Calculated properties

Formula, Symmetry, Functional, Remark, "Energy of mixing ΔE_mix (reference states: CaBi2O6 and CaAs2O6, both in space group P-31m) [meV per atom]"
CaBiAsO6, P312, LDA, doubtful: it includes the strain energy of another functional's geometry, 30.28